DFT (LDA) predicts that cubic MoC [Fm-3m] has a density of states within about 0.2 eV of the Fermi level of 0.641 states/eV per atom and a mean Fermi velocity of 5.815 10⁵ m/s.

DFT-PBEsol gives SnPbSSe [P3m1] (remark: without LO-TO splitting) a highest zone-center phonon frequency of 198 cm⁻¹.

DFT (r2SCAN) gives PdAl [Pm-3m] (keeping the PdCu lattice) a bulk modulus of 234 GPa.

DFT-PBEsol predicts that europium selenide (EuSe) [Fm-3m] (keeping the EuS lattice) has a net magnetic moment of 3.4 μB per atom. Measurements on unstrained EuSe (NaCl type, Fm-3m) find a saturation moment per atom of 3.35 μB (0 K, ferromagnetic state in applied field).

GW (G0W0 from PBE) gives BiSbTe3 [R3m] a computed band gap of 0.3 eV.

PET-MAD-S 1.6 (machine-learned potential) predicts that NbRu11 [R32] (remark: without LO-TO splitting) has a highest zone-center phonon frequency of 229 cm⁻¹.

DFT (r2SCAN) predicts that hexagonal FeTe [P63/mmc] (-0.5% uniaxial strain along [0001]) has a net magnetic moment of 1.0 μB per atom.

DFT (LDA) gives lithium tantalate (LiTaO3) [R3c] (at p = 12 GPa) a computed smallest direct gap of 4.081 eV. Experimentally, LiTaO3 (R3c) at ambient pressure has a smallest direct gap of 4.9 eV (298 K).

DFT-PBE predicts that GaSc4Al2N7 [I4mm] (+2.25% biaxial strain in the (110) plane, other dimensions held) has a hole mass (harmonic mean over directions) of 0.362 m_e, an energy relative to the unstrained cell of 14.68 meV/atom and a mean in-plane stress, positive in tension of 9.507 GPa.

DFT (r2SCAN) gives B2 ZrRu (remark: without LO-TO splitting) a highest zone-center phonon frequency of 187 cm⁻¹.

DFT-PBEsol predicts that Fe3Co2Mn [P-3m1] (-1% biaxial strain in the (10-10) plane) has a lattice constant c of 4.798 Å, a density of 8.690 g/cm³, a mean distance to the nearest neighbour of 2.396 Å, a shortest distance from Co to its first shell of neighbours of 2.394 Å, a longest distance from Co to its first shell of neighbours of 2.438 Å and a strain normal to the (10-10) plane of 0.797 %.

hybrid DFT (HSE06) predicts that FeCr2Te4 [Fd-3m] has a computed band gap of 0.0 eV.

DFT (r2SCAN) predicts that NbOsO4 [Cmmm] (-1% strain applied along the [100] axis) has a density of states within about 0.2 eV of the Fermi level of 0.508 states/eV per atom, an energy relative to the unstrained cell of 1.382 meV/atom and a uniaxial stress, positive in tension of -3.638 GPa.

DFT-PBEsol gives AlMn [Pm-3m] a density of 5.494 g/cm³, a mean distance to the nearest neighbour of 2.524 Å, a lattice constant a of 2.915 Å and a mean distance from the Al site to its 8 nearest neighbours of 2.524 Å. Experiment gives it a = 2.98 Å (CsCl type). Experiment gives AlMn (τ (L1_0), P4/mmm) a density of 5.2 g/cm³.

HSEsol gives Pb3Zr2TiO9 [Pm] (-1% biaxial strain in the (001) plane) a computed band gap of 3.8 eV.

DFT-PBEsol predicts that Co8Sb3As [P4mm] (no spin) (remark: doubtful) has a lattice constant a of 3.682 Å, a lattice constant c of 11.74 Å, a density of 9.512 g/cm³ and a mean distance to the nearest neighbour of 2.436 Å.